Q: What does r2SCAN+rVV10 give for tetragonal Al$_2$WTe$_4$ [#89]?
A: The cell volume per atom is 29.8 Å³/atom.

Task: estimate the r2SCAN+rVV10 result for triclinic Be$_3$Sb$_2$P$_4$ [#2].
Answer: cell volume per atom 19.4 Å³/atom

Task: estimate the r2SCAN+U+rVV10 result for CoTaO4 [P21/c].
Answer: cell volume per atom 10.9 Å³/atom

Q: What does r2SCAN+rVV10 give for trigonal BiSc$_2$AlTe$_5$ [#156]?
A: The cell volume per atom is 31.3 Å³/atom.

Q: What does r2SCAN+U+rVV10 give for monoclinic CrRuSbO$_7$ [#13]?
A: The cell volume per atom is 10.5 Å³/atom.

Task: estimate the r2SCAN+rVV10 result for rhombohedral GaSb$_3$O$_6$ [#161].
Answer: cell volume per atom 19.1 Å³/atom

Q: What does r2SCAN meta-GGA give for CrNiAg2 [Pma2]?
A: The cell volume per atom is 14.7 Å³/atom.

Task: estimate the r2SCAN+rVV10 result for orthorhombic CuCoAuSe$_3$ [#29].
Answer: cell volume per atom 17.5 Å³/atom